When the ligand transfer F* + HBr → Br* + HF, which hands Br to a top Si atom (originally bonded to 3 O and 1 F) on α-cristobalite SiO2(101) with 4.9 F per nm² (1.63 nm² cell) is calculated with transition-state theory on HSE06-D3(BJ)//r2SCAN+rVV10 (remark: r2SCAN+rVV10 missed its lab check on barriers), the log10 of the rate in s⁻¹ at which a free site reacts over the barrier with the gas at 1 Torr, 150 °C is -16.7, the log10 of the rate in s⁻¹ at which a free site reacts over the barrier with the gas at 1 Torr, 250 °C is -13.0, the log10 of the rate in s⁻¹ at which a free site reacts over the barrier with the gas at 1 Torr, 350 °C is -10.5, the log10 of the rate constant (s⁻¹) from the adsorbed state at 150 °C is -10.3, the log10 of the rate constant (s⁻¹) from the adsorbed state at 250 °C is -6.2 and the log10 of the rate constant (s⁻¹) from the adsorbed state at 350 °C is -3.4.